First-principles data

Compound & Symmetry & Theory & Real part of the dielectric function at 633 nm & Absorptive part ε_2 of the complex permittivity for 633 nm light \\
\hline
tetragonal TiHg2Cd intermetallic & P4/mmm & r²SCAN & 4.0 & 15 \\